Q: What does harmonic transition-state theory on RPBE//rev-vdW-DF2 give for the reaction CH3OH* → CH2OH* + H* on Ru(0001) precovered with 1.3 hfac per nm² (1.59 nm² cell, hfac: hexafluoroacetylacetonate) (remark: any barrier to entering the layer is left out)?
A: The base-10 logarithm of the reaction probability per incident gas molecule at 300 °C, if not blocked by the layer is -9.9.

Q: What does DFT-HSE06 give for the vacancy-Ca pair (V(O)–Ca(Al)) in sapphire (Al₂O₃) (charge +2, spin 1/2, about C1 symmetry, nucleus: Al with 6 O at 1.85 to 1.95 Å, 1.94 Å from the atom with the most spin)?
A: The ²⁷Al nuclear quadrupole coupling constant (NQCC) is 5.17 MHz, the EFG asymmetry parameter η is 0.64, the N↑ − N↓ in the atom's Voronoi cell is -0.005 electrons, the s-projected spin magnetization within the atom's PAW sphere is -0.002 electrons, the p contribution to the site's PAW-sphere spin magnetisation is -0.004 electrons and the d-orbital spin population in the atom's PAW sphere is -0.001 electrons.

Q: What does r2SCAN on HSE06 geometries give for the Li-Mg pair (Liᵢ–Mg(Hf)) in m-HfO₂ (charge 0, spin 1/2, about C1 symmetry, nucleus: Hf with 7 O at 2.08 to 2.25 Å, 2.25 Å from the atom with the most spin) (remark: this charge is never the stable one)?
A: The N↑ − N↓ in the atom's Voronoi cell is -0.011 electrons.

Q: What does DD-r2SCAN give for the S-S pair (S(O)–S(O)) in wurtzite ZnO (in its lowest form at each charge) (remark: the pair may not be bound; not checked against measurements)?
A: The lowest principal elastic dipole moment at charge 0 (positive sign: defect expands the lattice) is 23.4 eV, the middle principal value of the elastic dipole tensor Pij at q = 0 (positive = expands the crystal) is 23.5 eV and the elastic dipole tensor, max. principal value (q = 0, > 0 for expansion) is 24.4 eV.